DFT results

Q: What does r2SCAN+rVV10 give for Sr-site-substituted SrHfO3 in the perovskite structure (1 Zn per 8 f.u.) (stress-free cell, Pm, pseudocubic setting with a ≤ b ≤ c) (remark: not checked against measurements; includes local shifts around the defects)?
A: The mean polar displacement of Hf along a is 0.021 Å, the mean polar displacement of Hf along b is 0.046 Å, the mean polar displacement of Hf along c is 0.000 Å and the ionic polarization from formal charges is 12.6 μC/cm².